Simulation summary

PET-OMat-S (machine-learned potential) predicts that BeCdGe2As4 (I-4) has a Hill shear modulus of 33.27 GPa, a VRH-averaged elastic modulus E of 83.92 GPa, an elastic constant C11 of 89.25 GPa, an elastic constant C12 of 43.43 GPa, an elastic constant C13 of 43.22 GPa and an elastic constant C33 of 88.72 GPa.
PET-OMat-S (machine-learned potential) predicts that Rb2Li2TeSe (Imma) has a Hill shear modulus of 11.52 GPa, a VRH-averaged elastic modulus E of 28.47 GPa, a highest Γ-point phonon frequency of the simulation cell of 322.6 cm⁻¹, an enthalpy of mixing ΔH_mix from the P4/nmm end members RbLiTe and RbLiSe of 9.340 meV/atom, a Poisson's ratio (Hill) of 0.236 and a vL (polycrystal) of 3.053 km s⁻¹.
PET-MAD-S 1.6 (machine-learned potential) predicts that tetragonal RuNbZr (No. 107) has a Hill shear modulus of 80.99 GPa, a VRH-averaged elastic modulus E of 204.5 GPa, an elastic constant C11 of 276.9 GPa, an elastic constant C12 of 99.09 GPa, an elastic constant C13 of 83.46 GPa and an elastic constant C33 of 216.7 GPa.
GGA-PBEsol predicts that orthorhombic Hg2MgTe3 (No. 44) has a Hill shear modulus of 12.89 GPa, a VRH-averaged elastic modulus E of 34.88 GPa, a Poisson's ratio (Hill) of 0.353, a vL (polycrystal) of 2.941 km s⁻¹ and a speed of sound (shear waves, polycrystal) of 1.402 km s⁻¹.